Computed values

Compound, Symmetry, Case, Functional, Remark, Result
gaseous ReS⁺, -, "quintet, cation of: rhenium monosulfide", r2SCAN-D4//ωB97X-D3(BJ), "the triplet is spin-contaminated, so the true gap may differ much", ΔE_elec(triplet − quintet) 0.80 eV
amorphous SiO2 surface model (OH coverage = 4.1 nm⁻²), -, "loss peak (mostly the O-H stretch of hydrogen-bonded OH bonded to Si; the higher in wavenumber of 2 such) in the infrared difference spectrum (after less before, reacting groups only, field normal to the surface, 20 cm-1 line width) of the step O-H* + O-Hf(C5H5)(NMe2)2* → (O)2Hf(C5H5)(NMe2)* + HNMe2 (earlier: HfCp(NMe2)3 binds at O-H and loses NMe2 as HNMe2), A_cell = 1.5 nm²", r2SCAN+rVV10, "such values missed their lab check in r2SCAN+rVV10; one small patch, and a learned potential made the glass; the product may have lower forms", band position (harmonic approximation) 3534 cm^-1
adsorbate-free Ge(001)-(2×1), -, "reaction GeH4(g) → GeH3* + H* (dissociative adsorption; GeH3 goes to the Ge atom and H to the Ga atom) at the two atoms of one dimer (bare Ge and bare Ga), lateral cell area of 2.56 nm²", r2SCAN+rVV10, this method missed its lab check on barriers; a lower path may exist, activation barrier relative to the adsorbed state 0.82 eV; E_TS − E(separated reactants) 0.44 eV; activation energy for the back reaction 1.56 eV; effective energy barrier (largest climb from any state to any later state on the path) 0.82 eV
In substituting for Hf at the 180° domain wall on (010) in ferroelectric orthorhombic (Pca2_1) Hf0.5Zr0.5O2, -, "Pbca-like DW, reversed tetragonal mode, in-register polar layers, c-layered cations, q = -1, defect at nonpolar parent position (0, 0, 0), A_DW = 53 Å² per defect, DW motion via the through-cation-plane O path", HSE06 on r2SCAN+rVV10 geometries, "not checked against measurements; uncorrected for its images' field, which can attract the wall", "activation energy for the domain wall to step through the defect (easier direction) 0.974 eV; energy barrier for the DW to step through the point defect, hard direction of motion 0.997 eV; overall migration barrier of the domain wall past the defect in the easier direction 0.974 eV; largest overall uphill energy for the domain wall to get past the defect, harder of the two directions 0.997 eV"
bare W(110), -, "HfCl4 adsorbed on a full inhibitor layer of trimethoxy(propyl)silane (bound by Si(nPr)(OMe)3 → SiC5H13O2* + CH2O* + ½ H2; 2.0 per nm²), less one molecule per cell,, 1.48 nm² cell, gas at 10 Pa", transition-state theory on r2SCAN+rVV10, not checked against measurements; the reference layer relaxed to a lower form; with estimated vibrations, "log10 of the equilibrium site occupancy (fraction of sites) by the intact molecule at 250 °C, neglecting reactions 0.0"
diamond cubic silicon, Fd-3m, "point defect Os_{i}, charge -1, spin 1/2, about D2d symmetry, nucleus: Si with 4 Si at 2.35 to 2.36 Å, 4.48 Å from the atom with the most spin, mean of 4 alike", r2SCAN on HSE06 geometries, the isotropic part lacks core polarization, isotropic hyperfine constant a(²⁹Si) 2.94 MHz; axial component b of the ²⁹Si hyperfine tensor (A∥ = a + 2b) -0.15 MHz
antipolar orthorhombic (Pbca) Hf0.5Zr0.5O2 with Dy on 6.25% of the cation sites and compensating vacancies on 1.56% of the O sites, -, "stress-free, one quasi-random Hf15Zr15Dy2O63 cell", HSE06 on r2SCAN+rVV10 geometries, not checked against measurements, energy relative to the polar o-phase (Pca2_1) -6.4 meV per formula unit
"hydroxylated anatase TiO2(001) with a terminal OH coverage of 4.7 per nm², in which 1.6 OH per nm² have been replaced by Br", -, A = 1.28 nm² per surface cell, rev-vdW-DF2//r2SCAN+rVV10, "a rebuilt layer, which a real surface needn't reach", "change in vacuum level on surface modification, aligned to the potential in the slab interior 0.20 eV"
the aqueous equilibrium [Zn(H2O)6]²⁺ + C3H3N2⁻ ⇌ [Zn(C3H4N2)(OH)(H2O)3]⁺ + 2 H2O, -, "ligand, in any protonation state: imidazole", PBE0-D3(BJ)/SMD//B3LYP-D4 with 12 explicit outer waters, the same calculation in ωB97M-V/SMD missed its lab check; the method's mean absolute error on like measurements is 2.2 log units, log10 of the complex formation constant at 25 °C 13.6
diamond-cubic germanium, -, "V_{Ge}–Sb_{Ge}, spin-polarized, total moment 2 μB at charge state -1 and 1 μB at charge state -2", DFT-HSE06, the spin is unsure; depends on the cell's size; such values missed their lab check, luminescence band width at 0 K for capture of an electron by the defect with charge -1 0.06 eV; emission linewidth at 0 K for hole capture by the -2 charge state 0.05 eV
adsorbed MoO2F2 on Mo(110) with preadsorbed B at 23.2 atoms/nm², -, lateral cell area: 1.12 nm², rev-vdW-DF2, this method missed its lab check on clean surfaces, adsorption energy (negative values indicate binding) -0.38 eV
amorphous In-Ga-Zn oxide (In:Ga:Zn = 1:1:4), -, "In atom (bonded to 5 O; 2.77 Å from the defect) at an O vacancy (charge 0; the missing O was bonded to 1 In, 1 Ga and 1 Zn; nearest metals Ga at 1.4 Å, Zn at 1.5 Å, In at 2.8 Å, Ga at 3.3 Å and Zn at 3.5 Å)", HSE06 on r2SCAN geometries, "such values missed their lab check, which had only other elements; a learned potential made the glass", ¹¹⁵In quadrupolar coupling constant C_Q -111 MHz